First-principles data

1. CsGeBiI6 in No. 149: hybrid DFT (HSE06) formation energy from the elements -0.80 eV atom⁻¹
2. Rh2V3 in No. 15: hybrid DFT (HSE06) formation energy from the elements -0.32 eV atom⁻¹
3. Cd2GeS4 in No. 121: DFT (PBEsol) formation energy from the elements -0.52 eV atom⁻¹
4. Fe2Te3 in No. 148: DFT (PBEsol) formation energy from the elements -0.10 eV atom⁻¹
5. ZnRb2GeSe4 in No. 125: PET-OMAD-S (machine-learned potential) formation energy from the elements -0.79 eV atom⁻¹
6. AlFe2LaO6 in No. 123: DFT (r2SCAN) formation energy from the elements -1.89 eV atom⁻¹
7. PbCu2S3 in No. 9: DFT (PBEsol) formation energy from the elements -0.25 eV atom⁻¹
8. tetragonal Cr2B: DFT (r2SCAN) formation energy from the elements -0.19 eV atom⁻¹
9. WTiO4 in I41md: DFT (r2SCAN) formation energy from the elements -2.64 eV atom⁻¹
10. B2 VRu in Pm-3m: PET-OMat-S (machine-learned potential) formation energy from the elements -0.22 eV atom⁻¹
11. MnFe2Co4Pd2 in P3m1: rVV10 (remark: doubtful: it includes the strain energy of another functional's geometry) formation energy from the elements 0.17 eV atom⁻¹
12. Hg2Ge2SeO in No. 11: DFT (PBEsol) formation energy from the elements -0.32 eV atom⁻¹
13. Rh2LaSi2 in No. 139: PET-OMat-S (machine-learned potential) formation energy from the elements -1.07 eV atom⁻¹
14. RhLaMg2 in No. 63: OFR2 (remark: doubtful: it includes the strain energy of another functional's geometry) formation energy from the elements -0.45 eV atom⁻¹
15. ZnNiCoTi in No. 216: MS2 (remark: doubtful: it includes the strain energy of another functional's geometry) formation energy from the elements -0.36 eV atom⁻¹
16. In5AlP4Bi2 in P3m1: hybrid DFT (HSE06) (remark: doubtful: it includes the strain energy of another functional's geometry) formation energy from the elements -0.19 eV atom⁻¹
17. MoMn2Ga in Fm-3m: r2SCAN+rVV10 (remark: doubtful) formation energy from the elements -0.11 eV atom⁻¹
18. Cd4Y in No. 51: DFT (r2SCAN) formation energy from the elements -0.24 eV atom⁻¹
19. MnHfSb in No. 129: hybrid DFT (HSE06) (remark: doubtful: it includes the strain energy of another functional's geometry) formation energy from the elements 0.19 eV atom⁻¹
20. Ba2SnSb2 in Immm: OFR2 (remark: doubtful: it includes the strain energy of another functional's geometry) formation energy from the elements -0.89 eV atom⁻¹
21. tetragonal WB: r2SCAN+rVV10 formation energy from the elements -0.39 eV atom⁻¹; vs lab value: formation enthalpy = -66.1 kJ/mol (tetragonal, 298 K)
22. Zr2ScLiO6 in No. 146: DFT (LDA) (remark: doubtful: it includes the strain energy of another functional's geometry) formation energy from the elements -3.58 eV atom⁻¹
23. Ce5P4S in No. 71: hybrid DFT (HSE06) (remark: doubtful) formation energy from the elements -2.32 eV atom⁻¹
24. AlOsRuZr in No. 216: DFT (PBEsol) formation energy from the elements -0.54 eV atom⁻¹